{"formula": "clean Si(100)-p(2×2) surface with asymmetric dimers", "case": "surface Si atom (bonded to 3 Si, and to N of the adsorbate; 0.3 Å below the adsorbate-free surface's top heavy atom) beside intact adsorbed trisilylamine, at a coverage of 0.85/nm²", "xc": "r2SCAN+rVV10", "remark": "at best metastable, as a reacted form is lower", "shortest Si–Si bond [Å]": 2.38, "maximum bond distance r_max(Si–Si) [Å]": 2.42, "Si–N(ads) bond length [Å]": 1.95}
{"formula": "TiSi2(001) (Strukturbericht C54, clean surface)", "case": "surface Si atom (bonded to 2 Si and 4 Ti, and to Si of the adsorbate; level with the adsorbate-free surface's top heavy atom) beside intact adsorbed Si2H6, at a coverage of 0.64/nm²", "xc": "r2SCAN+rVV10", "remark": "the thin slab distorts; the surface is metastable, as it has a lower form; partly dissociated, with a bond stretched by over 18%; at best metastable, as a reacted form is lower", "shortest Si–Si bond [Å]": 2.52, "maximum bond distance r_max(Si–Si) [Å]": 2.56, "Si-Ti bond length (min) [Å]": 2.61, "longest Si–Ti bond [Å]": 2.80, "surface–adsorbate Si–Si bond distance [Å]": 2.36}